Within r²SCAN0, monoclinic CaPb2SnTe2S2 (space group P2/m) (remark: doubtful: it includes the strain energy of another functional's geometry) is found to have an energy of mixing from CaPb2SnTe4 and CaPb2SnS4 in the P2/m structure of 78.34 meV/atom.